Computed values

AlCo₃V₂ [Cmmm, no. 65]; r²SCAN+SOC; orbital magnetic moment of vanadium with spins along the a axis: 0.002 μB; orbital magnetic moment of vanadium with spins along the b axis: 0.001 μB
Ag₂F₆Ir [P4₂/mnm, no. 136]; r²SCAN; Ir spin moment magnitude (with SOC): 0.08 μB
cubic CsPbCl₃(110) on rhombohedral SrCN₂(01-12); r²SCAN+rVV10 with HSE06 band edges (remark: this method missed its lab check); conduction band offset ΔEc (positive if lower in SrCN₂): -1.65 eV
IrMg₂Zn₂ [C2/c, no. 15]; r²SCAN; Vzz(Ir): 8.79 ×10²¹ V/m²; EFG asymmetry (Ir): 0.63